Calculated properties

Crystal	Space group	Case	Method	Remark	Result
Ge2La3PdSn3(10-10)	#189	19.8 Å film	r2SCAN+SOC	-	work function Φ 2.59 eV
Mo5Ag2	I4/mmm	neutral Ag vacancy, 35-atom cell	DFT-PBEsol	-	mean density of states in a window of roughly ±0.4 eV centred on EF 0.736 states/eV per atom
CdCu2S2Se2Si	#42	Sb_{Se} center, 1 in 8	DFT-r2SCAN	-	theoretical widest band gap in the vicinity of the Fermi level 0.441 eV; theoretical energy of the lowest unoccupied state relative to the highest occupied state 0.133 eV
CoHfSi(010)	#62	9.5 Å film	DFT-HSE06	doubtful: it includes the strain energy of another functional's geometry	surface formation energy 2.71 J m⁻²
AlTa2(001)	#141	19.4 Å film	EAM (force field)	-	surface formation energy 1.11 J m⁻²
NbS2	P-6m2	sheet, 4 layers	DFT (LDA)	-	mean density of states in a window of roughly ±0.2 eV centred on EF 0.865 states/eV per atom
AlB7N4P4	#8	2D form, 2 layers	rVV10	-	mean density of states in a window of roughly ±0.2 eV centred on EF 0.059 states/eV per atom
AlAsIn2Sb2	#6	neutral V_{In} center (site 1 of 4), 24-atom cell, from the pure elements	PET-OMat-S (machine-learned potential)	-	defect formation enthalpy ΔHf 2.01 eV